First-principles data

With PET-OMat-S (machine-learned potential), we obtain for InB₂NAs₂ in P3m1, no. 156 an average volume per atom of 14.9 Å³/atom.

Calculations on Ga₂In₂BAs₅ in R3m, no. 160 (-4.5% biaxial strain in the (0001) plane) with r²SCAN yield an average volume per atom of 21.7 Å³/atom.

With rigid-ion Morse (force field), we obtain for SiGeO₄ in I4̄, no. 82 (remark: doubtful) an average volume per atom of 18.9 Å³/atom.

Calculations on Hf2RuAl3 in P63/mmc (+3.6% uniaxial strain along [11-20]) with GGA-PBEsol yield an average volume per atom of 16.8 Å³/atom.

Calculations on Zr₄Te₅S in C2/m, no. 12 (-1.5% biaxial strain in the (010) plane) with GGA-PBEsol yield an average volume per atom of 24.7 Å³/atom.

Calculations on ZrHf₅Se₈ in P1, no. 1 with r²SCAN yield an average volume per atom of 22.0 Å³/atom.

With r²SCAN, we obtain for HfCuPb in Pnma an average volume per atom of 19.3 Å³/atom.

With PET-OMat-S (machine-learned potential), we obtain for InSb₃Se₂Te₄ in Imm2, no. 44 an average volume per atom of 30.6 Å³/atom.

With GFN1-xTB (tight binding), we obtain for Ge3Si2C in Cm (at 12 GPa) an average volume per atom of 17.0 Å³/atom.

Calculations on Zn₂SeO in P4̄m2, no. 115 with GGA-PBEsol yield an average volume per atom of 16.2 Å³/atom.

With GGA-PBEsol, we obtain for ZrHf₂GeO₈ in I4̄2m, no. 121 an average volume per atom of 10.7 Å³/atom.

Calculations on CuBa₂O₃ in Immm, no. 71 (-2.4% biaxial strain in the (001) plane) with r²SCAN yield an average volume per atom of 16.5 Å³/atom.